When polar orthorhombic Hf0.5Zr0.5O2 whose cation sites are 12.5% La and 6.25% Ti, with 3.12% of the O sites vacant to compensate (stress-free, one quasi-random Hf13Zr13La4Ti2O62 cell, single domain, axis 1 the long one and 3 along the polarization as counted from fluorite) is calculated with DFT-LDA (remark: not checked against measurements; the polar phase is strongly distorted), the piezoelectric constant e31 is 1.09 C/m², the piezoelectric constant e32 is 0.30 C/m², the piezoelectric constant e15 is 0.35 C/m² and the piezoelectric constant e24 is 0.95 C/m².